{"compound": "gaseous Co(CO)2(NO)(CNMe)", "system": "name: dicarbonyl(methyl isocyanide)(nitrosyl)cobalt", "method": "binary-encounter-Bethe (BEB) theory on Hartree-Fock orbitals with an ωB97M-V threshold", "remark": "not checked against measurements; its ionization threshold is unsure; spin-contaminated", "8 eV total electron ionisation (EI) cross-section [Å²]": 0.113, "10 eV total electron ionisation (EI) cross-section [Å²]": 0.488, "12 eV total electron ionisation (EI) cross-section [Å²]": 0.884, "15 eV total electron ionisation (EI) cross-section [Å²]": 1.62}
{"compound": "gaseous SnH2Ph", "system": "name: dihydrido(phenyl)tin", "method": "binary-encounter-Bethe (BEB) theory on G0W0 levels//ωB97X-D3(BJ)", "remark": "not checked against measurements", "8 eV total electron ionisation (EI) cross-section [Å²]": 0.0435, "10 eV total electron ionisation (EI) cross-section [Å²]": 0.615, "12 eV total electron ionisation (EI) cross-section [Å²]": 1.86, "15 eV total electron ionisation (EI) cross-section [Å²]": 4.41, "20 eV total electron ionisation (EI) cross-section [Å²]": 8.83, "30 eV total electron ionisation (EI) cross-section [Å²]": 14.7}
{"compound": "gaseous Hf(NH2)(NMe2)3", "system": "name: amidotris(dimethylamido)hafnium", "method": "binary-encounter-Bethe (BEB) theory on G0W0 levels//ωB97X-D3(BJ)", "remark": "not checked against measurements", "8 eV total electron ionisation (EI) cross-section [Å²]": 0.0140, "10 eV total electron ionisation (EI) cross-section [Å²]": 1.21, "12 eV total electron ionisation (EI) cross-section [Å²]": 2.86, "15 eV total electron ionisation (EI) cross-section [Å²]": 6.34, "20 eV total electron ionisation (EI) cross-section [Å²]": 14.0, "30 eV total electron ionisation (EI) cross-section [Å²]": 24.6}
{"compound": "gaseous SnH2(OMe2)", "system": "name: (dimethyl ether)dihydridotin", "method": "binary-encounter-Bethe (BEB) theory on G0W0 levels//ωB97X-D3(BJ)", "remark": "not checked against measurements", "8 eV total electron ionisation (EI) cross-section [Å²]": 0.0460, "10 eV total electron ionisation (EI) cross-section [Å²]": 0.871, "12 eV total electron ionisation (EI) cross-section [Å²]": 1.99, "15 eV total electron ionisation (EI) cross-section [Å²]": 3.66, "20 eV total electron ionisation (EI) cross-section [Å²]": 6.67, "30 eV total electron ionisation (EI) cross-section [Å²]": 10.6}
{"compound": "gaseous SnH2(NH3)", "system": "name: amminedihydridotin", "method": "binary-encounter-Bethe (BEB) theory on G0W0 levels//ωB97X-D3(BJ)", "remark": "not checked against measurements", "8 eV total electron ionisation (EI) cross-section [Å²]": 0.117, "10 eV total electron ionisation (EI) cross-section [Å²]": 0.997, "12 eV total electron ionisation (EI) cross-section [Å²]": 2.17, "15 eV total electron ionisation (EI) cross-section [Å²]": 3.76, "20 eV total electron ionisation (EI) cross-section [Å²]": 5.87, "30 eV total electron ionisation (EI) cross-section [Å²]": 8.29}
{"compound": "gaseous IrCp(N2)", "system": "name: (cyclopentadienyl)(dinitrogen)iridium", "method": "binary-encounter-Bethe (BEB) theory on G0W0 levels//ωB97X-D3(BJ)", "remark": "not checked against measurements", "8 eV total electron ionisation (EI) cross-section [Å²]": 0.359, "10 eV total electron ionisation (EI) cross-section [Å²]": 1.67, "12 eV total electron ionisation (EI) cross-section [Å²]": 3.36, "15 eV total electron ionisation (EI) cross-section [Å²]": 5.95, "20 eV total electron ionisation (EI) cross-section [Å²]": 10.6, "30 eV total electron ionisation (EI) cross-section [Å²]": 17.2}
{"compound": "gaseous Ru(allyl)2(cod)", "system": "name: bis(allyl)(1,5-cyclooctadiene)ruthenium", "method": "binary-encounter-Bethe (BEB) theory on G0W0 levels//ωB97X-D3(BJ)", "remark": "not checked against measurements", "8 eV total electron ionisation (EI) cross-section [Å²]": 0.138, "10 eV total electron ionisation (EI) cross-section [Å²]": 1.92, "12 eV total electron ionisation (EI) cross-section [Å²]": 4.56, "15 eV total electron ionisation (EI) cross-section [Å²]": 10.2, "20 eV total electron ionisation (EI) cross-section [Å²]": 20.4, "30 eV total electron ionisation (EI) cross-section [Å²]": 34.7}
{"compound": "gaseous HfF2(NH2)", "system": "name: amidodifluorohafnium", "method": "binary-encounter-Bethe (BEB) theory on G0W0 levels//ωB97X-D3(BJ)", "remark": "not checked against measurements", "8 eV total electron ionisation (EI) cross-section [Å²]": 0.124, "10 eV total electron ionisation (EI) cross-section [Å²]": 0.469, "12 eV total electron ionisation (EI) cross-section [Å²]": 0.916, "15 eV total electron ionisation (EI) cross-section [Å²]": 1.64, "20 eV total electron ionisation (EI) cross-section [Å²]": 3.56, "30 eV total electron ionisation (EI) cross-section [Å²]": 6.25}
{"compound": "gaseous MnCl(CO)", "system": "name: carbonylchloromanganese", "method": "binary-encounter-Bethe (BEB) theory on G0W0 levels//ωB97X-D3(BJ)", "remark": "not checked against measurements", "8 eV total electron ionisation (EI) cross-section [Å²]": 0.0396, "10 eV total electron ionisation (EI) cross-section [Å²]": 0.182, "12 eV total electron ionisation (EI) cross-section [Å²]": 0.571, "15 eV total electron ionisation (EI) cross-section [Å²]": 1.77, "20 eV total electron ionisation (EI) cross-section [Å²]": 3.81, "30 eV total electron ionisation (EI) cross-section [Å²]": 6.82}
{"compound": "gaseous ZnPh", "system": "name: phenylzinc", "method": "binary-encounter-Bethe (BEB) theory on G0W0 levels//ωB97X-D3(BJ)", "remark": "not checked against measurements", "8 eV total electron ionisation (EI) cross-section [Å²]": 0.0985, "10 eV total electron ionisation (EI) cross-section [Å²]": 0.719, "12 eV total electron ionisation (EI) cross-section [Å²]": 1.87, "15 eV total electron ionisation (EI) cross-section [Å²]": 3.96, "20 eV total electron ionisation (EI) cross-section [Å²]": 7.58, "30 eV total electron ionisation (EI) cross-section [Å²]": 12.7}
{"compound": "gaseous AlH(NHMe)", "system": "name: hydrido(methylamido)aluminium", "method": "binary-encounter-Bethe (BEB) theory on G0W0 levels//ωB97X-D3(BJ)", "remark": "not checked against measurements", "8 eV total electron ionisation (EI) cross-section [Å²]": 0.0171, "10 eV total electron ionisation (EI) cross-section [Å²]": 0.500, "12 eV total electron ionisation (EI) cross-section [Å²]": 1.16, "15 eV total electron ionisation (EI) cross-section [Å²]": 2.39, "20 eV total electron ionisation (EI) cross-section [Å²]": 4.67, "30 eV total electron ionisation (EI) cross-section [Å²]": 7.53}
{"compound": "gaseous Rh(acac)(cod)", "system": "name: (acetylacetonato)(1,5-cyclooctadiene)rhodium", "method": "binary-encounter-Bethe (BEB) theory on G0W0 levels//ωB97X-D3(BJ)", "remark": "not checked against measurements", "8 eV total electron ionisation (EI) cross-section [Å²]": 0.138, "10 eV total electron ionisation (EI) cross-section [Å²]": 1.62, "12 eV total electron ionisation (EI) cross-section [Å²]": 3.88, "15 eV total electron ionisation (EI) cross-section [Å²]": 8.82, "20 eV total electron ionisation (EI) cross-section [Å²]": 18.6, "30 eV total electron ionisation (EI) cross-section [Å²]": 32.6}